First-principles data

formula, symmetry, system, method, remark, result
W2OsTe4, P-1, -, DFT (PBEsol), -, heat of formation -0.1 eV atom⁻¹
ScAuAg, -, "thin (110)-oriented layer, about 7 Å thick, with palladium in place of the outermost silver", GAM, -, WF 3.8 eV
B2Al3N5, Imm2, -, DFT (PBEsol), -, heat of formation -1.2 eV atom⁻¹
CoWP2, "P6_3/mmc, #194", "(11-20) surface, film thickness 8.2 Å", PBEsol+DMFT, -, theoretical band gap 0.0 eV
V3As2, P4/m, "Ga substituting for As (8-fold site), 1 in 16", r2SCAN meta-GGA, doubtful, lattice parameter along the a axis 9.551 angstrom; c lattice constant 3.293 angstrom; average distance from the dopant site to its 8 nearest neighbors 2.648 angstrom; relative change in volume per atom -0.365 %
Al3AsSb2, "P6_3mc, #186", "(10-10) surface, film thickness 7.3 Å", HSEsol, -, theoretical band gap 1.5 eV
VNi5, "Cmmm, #65", "Vac_Ni (q = 0) defect (site 2 of 3), 36-site supercell, μ_Ni at the Ni-rich limit", DFT (PBEsol), -, formation energy E_f 1.8 eV
BaAl2Ti2O8, "P-3, #147", -, r2SCAN+D3(BJ), -, heat of formation -3.3 eV atom⁻¹